gaseous Al(C5Me5)Me, name: methyl(pentamethylcyclopentadienyl)aluminium by binary-encounter-Bethe (BEB) theory on G0W0 levels//ωB97X-D3(BJ) (remark: this method missed its lab check) -> maximum total ionisation cross section by electron impact 34.2 Å²
gaseous AlH3(NEtMe2), name: (ethyldimethylamine)trihydridoaluminium (DMEAA) by binary-encounter-Bethe (BEB) theory on Hartree-Fock orbitals with an ωB97M-V threshold (remark: this method missed its lab check) -> maximum total ionisation cross section by electron impact 16.9 Å²
gaseous Ru(CO)3(PH3), name: tricarbonyl(phosphine)ruthenium by binary-encounter-Bethe (BEB) theory on G0W0 levels//ωB97X-D3(BJ) (remark: not checked against measurements) -> maximum total ionisation cross section by electron impact 20.8 Å², peak position of the electron-impact ionization cross section 78 eV
gaseous Rh(acac)(C2H4), name: (acetylacetonato)(ethylene)rhodium by binary-encounter-Bethe (BEB) theory on G0W0 levels//ωB97X-D3(BJ) (remark: not checked against measurements) -> maximum total ionisation cross section by electron impact 30.1 Å², peak position of the electron-impact ionization cross section 76 eV